[RPBE//rev-vdW-DF2] the reaction Rh(CH2CHCHCH2)* + O* → Rh* + CH2CHCH(CH2)O* on Rh(100) (remark: an earlier saddle may be higher): activation barrier from the separately adsorbed reactants = 2.03 eV